Calculations on the F_O defect in amorphous InGaZnO$_4$ with a low mass density of 5.24 g cm⁻³ (charge -1, as a fluoride ion, with two electrons trapped near it, with F bonded to Zn at 1.99 Å, In at 2.33 Å) with DFT-r2SCAN (remark: a learned potential made the glass; the ion has left its site, so it's more like an interstitial near a neutral vacancy) yield a highest harmonic vibrational frequency of the defect atoms (host fixed) of 338 cm-1 and a net Bader charge of that fluorine atom of -0.82 e.